Computed values

According to MACE-MPA-0 (machine-learned potential), Al₂InC (space group R3̄m) has an atomic volume of 16 Å3/atom.